| compound | functional | result |
|---|---|---|
| Ru(0001) with one top-layer Ru atom replaced by B | rev-vdW-DF2 | height of B relative to the top atomic plane of the clean surface -0.51 Å; displacement Δr of B from its nominal lattice site 0.51 Å; nearest-neighbor B–Ru distance 2.19 Å; partial charge on B from Bader analysis -0.17 e; maximal displacement magnitude among host atoms 0.04 Å |
| boron incorporated at one Si lattice site 4.4 Å beneath the Si-terminated (112) surface of MoSi₂ (tetragonal) | rev-vdW-DF2 | height of B relative to the top atomic plane of the clean surface -4.49 Å; displacement Δr of B from its nominal lattice site 0.19 Å; nearest-neighbor B–Si distance 2.39 Å; nearest-neighbor B–Mo distance 2.49 Å; partial charge on B from Bader analysis -0.51 e; maximal displacement magnitude among host atoms 0.19 Å |